## Ni substituting for W at the (114)[1-10] symmetric tilt grain boundary in C11b WSi2, one solute atom per 0.82 nm²
RPBE results
remark: not checked against measurements
minimum segregation energy over all sites, relative to a substitutional site in bulk WSi2 (negative if bound): -1.59 eV

## Ti on the W site at the tetragonal WSi2(110)/Si-terminated 3C-SiC(111) coincidence interface, substituting at the W site of greatest compression, areal density one solute per 0.71 nm², 4:9 cell matching, rotation angle 0.2°, SiC in-plane strains of -1.7% and -2.5%
DFT-r2SCAN results
remark: not checked against measurements; an idealized interface, with no sites tried inside the SiC
solute segregation energy, referenced to a substitutional site in bulk WSi2 (negative values favour segregation): 1.23 eV